DFT results

* Se1 Te4 Zn5 [R3m]: DFT-PBE harmonic average of the effective mass of holes over crystal directions 0.175 m₀
* Mg3Cd5O8 [Pm]: mBJ harmonic average of the effective mass of holes over crystal directions 1.316 m₀
* Br1 Cl1 P2 Zr2, sheet, under an in-plane biaxial strain of +1%: DFT-PBEsol (remark: doubtful: the gap is so narrow that the bands may be inverted) harmonic average of the effective mass of holes over crystal directions 0.424 m₀
* Al3 O6 V1 [R3]: DFT-PBE (remark: doubtful: the gap is so narrow that the bands may be inverted) harmonic average of the effective mass of holes over crystal directions 5.016 m₀
* Cd1 P2 S6 Zn1, sheet, under an in-plane biaxial strain of -2%: DFT-PBE harmonic average of the effective mass of holes over crystal directions 0.653 m₀, strain-induced change in total energy 7.736 meV atom⁻¹, mean in-plane stress (σxx + σyy)/2 (negative in compression) -1.857 N/m
* Cl1 I1 Li6 S2 [P4/mmm]: DFT-r2SCAN harmonic average of the effective mass of holes over crystal directions 0.953 m₀
* Se3 Te1 W2 [P-6m2], ordered P3m1 structure with 15% unlike-atom pairs: DFT (LDA) harmonic average of the effective mass of holes over crystal directions 1.023 m₀
* rhombohedral potassium niobate [R3m], +2% (0001) biaxial strain, out-of-plane dimension fixed: DFT-PBE (remark: doubtful) harmonic average of the effective mass of holes over crystal directions 1.794 m₀
* rock-salt BaS [Fm-3m], +1% biaxial strain in the (001) plane: WC harmonic average of the effective mass of holes over crystal directions 0.535 m₀, strain-induced change in total energy 2.392 meV atom⁻¹, average in-plane stress (tensile positive) 1.147 GPa
* Ge1 In2 O7 Si1 [Cm]: DFT-PBEsol (remark: doubtful) harmonic average of the effective mass of holes over crystal directions 2.243 m₀
* Al1 Ga1 O6 Sc2 [Cm]: DFT-PBE (remark: doubtful) harmonic average of the effective mass of holes over crystal directions 2.529 m₀
* H1 Na1 O5 Zr2 [Cm]: DFT-r2SCAN harmonic average of the effective mass of holes over crystal directions 1.605 m₀
* Ge1 O8 Si3 [C2], -1% (001) biaxial strain: DFT-PBE (remark: doubtful) harmonic average of the effective mass of holes over crystal directions 2.463 m₀
* Bi2 Fe1 O6 Sc1 [R3], +1% (0001) biaxial strain: DFT-PBE harmonic average of the effective mass of holes over crystal directions 3.306 m₀, maximum site-projected spin moment 3.926 μB, strain-induced change in total energy 1.989 meV atom⁻¹, average in-plane stress (tensile positive) 2.526 GPa
* La1 Na1 O6 Zr2 [P4/mmm]: revTPSS (remark: doubtful) harmonic average of the effective mass of holes over crystal directions 1.409 m₀
* Al1 Ga3 N4 [R-3m], +1.5% (0001) biaxial strain: PBE+D4 harmonic average of the effective mass of holes over crystal directions 0.715 m₀